| Compound | Space group | experimental value | Theory | Result |
|---|---|---|---|---|
| AuCrSnTe5 | Cm | - | r2SCAN+rVV10 | ρ 6.79 g/cc; ΔE vs. competing phases 40 meV per atom; cohesive energy (E_coh) 3.16 eV/atom |
| K₂Ba₂GaGe₂ | No. 6 | - | DFT-r2SCAN | heat of formation -0.45 eV/atom |
| Ba3Nb2Mo2O12 | R-3m | - | DFT-PBEsol | heat of formation -2.70 eV/atom |
| Mg3VO4 | Cmmm | - | DFT-HSE06 | heat of formation -2.72 eV/atom |
| CoNiPd₆Si₄ | No. 189 | - | DFT-r2SCAN | mean atomic volume 13.5 Å³/atom |
| V2O5 | C2/c | V2O5 (Pmmn): density = 3.357 g/cm³; V2O5 (orthorhombic, Pmmn): cohesive energy = 3802 kJ/mol (atomization energy at 0 K) | r2SCAN+rVV10 | ρ 3.15 g/cc; cohesive energy (E_coh) 5.91 eV/atom |
| MnFe₅ | No. 216 | - | revTPSS | mean atomic volume 11.4 Å³/atom |
| CuMgO2 | C2/m | - | r2SCAN+U | largest site-resolved magnetic moment 0.68 μ_B; volume magnetization μ0M 0.00 T; energetic preference for ferromagnetism over the lowest-lying alternative ordering -5 meV per magnetic atom |
| CaBiSiO₄Cl | No. 13 | - | DFT-HSE06 | theoretical E_gap 3.89 eV |
| CrRuTcO3F6 | P3c1 | - | r2SCAN+U | theoretical E_gap 0.36 eV |
| Y₂Ti₃B₂ | No. 8 | - | DFT-r2SCAN | ρ 4.52 g/cc; ΔE vs. competing phases 71 meV per atom; cohesive energy (E_coh) 5.39 eV/atom; Fermi-level density of states 0.67 per eV per atom |
| SrAuSnF7 | Pc | - | DFT-r2SCAN | mean atomic volume 15.1 Å³/atom |